Calculated properties

With EAM (force field), we obtain for Co2Pd2Fe (space group R3m) a stiffness matrix element C44 of 49.94 GPa, a ν_VRH of 0.354, an aggregate compressional wave velocity V_P of 4.980 km s⁻¹, a shear sound speed (polycrystalline) of 2.365 km s⁻¹ and a Debye temperature from elastic constants of 337.9 K.

With GFN1-xTB (tight binding), we obtain for W3MoSe8 (space group Pmm2) (under 3 GPa) a hole eff. mass (directional harmonic avg.) of 0.580 mₑ.

Calculations on LaHg2 (space group P6/mmm) with DFT-PBE yield a calculated bandgap of 0.00 eV.

With DFT-PBE, we obtain for PdNiSi2 (space group P4mm) an average DOS within approximately ±0.2 eV of the Fermi level of 0.275 states/eV per atom and a mean Fermi speed of 6.483 10⁵ m/s.

Calculations on Ti2InC MAX phase (under 9 GPa) with PW91 yield an average DOS within approximately ±0.2 eV of the Fermi level of 0.312 states/eV per atom.

Calculations on Hg2ZnTe3 (space group Imm2) (-2.25% uniaxial strain along [100]) with DFT-PBE yield a maximum first-shell Te–neighbour separation r_max of 2.872 Å and a mean lateral strain ε_lat of 0.681 %.

With r2SCAN+rVV10, we obtain for CdNiCl4 (space group C2/m) (uniaxial [010] strain of -1.2%) a maximum local spin moment of 1.621 Bohr magnetons.

Calculations on rock salt magnesium selenide with PBE+D4 yield an atomic volume of 20.6 A^3/atom.

With DFT-PBEsol, we obtain for Pb2TiMnO6 (space group Fm-3m) (remark: not the ground state; doubtful) a conduction-band effective mass of 0.68 mₑ.

Calculations on Sr2TiTaO6 (space group P4/mmm) (uniaxial [100] strain of +1.5%) with MACE-MPA-0 (machine-learned potential) yield an energy difference ΔE with respect to the unstrained lattice of 2.455 meV per atom and a uniaxial stress σ (positive in tension) of 3.967 GPa.

With DFT-PBE, we obtain for Mg2TiSiO6 (space group R3) (uniaxial [1-100] strain of -2%) a conduction-band effective mass of 2.20 mₑ.

With DFT (LDA), we obtain for ZrHf4N5 (space group I4/mmm) an average DOS within approximately ±0.2 eV of the Fermi level of 0.300 states/eV per atom.